1. Au-Cu compound Au13Cu3 (space group Amm2, no. 38), point defect V_Au^0 (site 5 of 7), in the gold-rich limit, using a cell of 32 atoms: PET-MAD-S 1.6 (machine-learned potential) E_form 0.73 eV
2. YSc4In3N8 (yttrium scandium indium nitride) (space group Pm, no. 6): optB88-vdW computed maximum gap around the Fermi energy 1.179 eV, computed occupied-unoccupied gap 1.179 eV